{"formula": "potassium hydride (KH)", "sg": "No. 225", "case": "neutral missing H atom, 32-atom supercell, K-rich conditions", "xc": "SevenNet-0+D3(BJ) (machine-learned potential)", "E_form [eV]": -0.33}
{"formula": "(010) Y2Ni2Sn surface", "sg": "No. 71", "case": "5.6 Å thick", "xc": "GGA-PBEsol", "surface energy γ [J/m2]": 1.38}
{"formula": "(110) MgAuBiTe3 surface", "sg": "No. 11", "case": "7.8 Å thick", "xc": "r2SCAN meta-GGA", "EA [eV]": 3.92}
{"formula": "TiRh2Au6", "sg": "No. 71", "xc": "PET-OMat-S (machine-learned potential)", "bulk modulus [GPa]": 149}